crystal & theory & remark & harmonic ΔG$_{ads}$ at 200 °C, 10 Pa [eV] & harmonic ΔG$_{ads}$ at 300 °C, 10 Pa [eV] & harmonic ΔG$_{ads}$ at 400 °C, 10 Pa [eV] \\
\hline
CO adsorbed on Si-terminated IrSi(011) (axes b < a < c) & optB88-vdW//rev-vdW-DF2 & the same calculation in rev-vdW-DF2 missed its lab check on binding energies & -0.24 & 0.00 & 0.24 \\
CF$_{2}$O on the (111) surface of copper & r2SCAN+rVV10//rev-vdW-DF2 & the same calculation in rev-vdW-DF2 missed its lab check on binding energies & 0.81 & 1.02 & 1.22 \\
CH$_{2}$CHCHCH$_{2}$ on the (10$\bar{1}$1) surface of ruthenium & optB88-vdW//rev-vdW-DF2 & the same calculation in rev-vdW-DF2 missed its lab check on binding energies & -1.21 & -0.93 & -0.64 \\
BHBr$_{2}$ on the (321) surface of molybdenum & r2SCAN+rVV10//rev-vdW-DF2 & the same calculation in rev-vdW-DF2 missed its lab check on binding energies & -1.90 & -1.64 & -1.39 \\